indium phosphide (InP) (#216), substitutional Cu on the In site at the P-core 90° Shockley partial, Burgers vector 1/6⟨112⟩, line along ⟨110⟩, glide plane (111), core structure: glide set, with the double-period reconstruction, one defect per 16.7 Å of line
functional: r²SCAN
distance between Cu and its closest neighboring atom at the core, charge -2: 2.31 Å
Löwdin charge on Cu at the dislocation core in charge state -2: 0.75 e
distance from the dislocation core center to the most stable site, q = -2: 1.1 Å
percentage excess in Voronoi volume, in the pristine core, at its preferred site in charge state -2: 4.4 %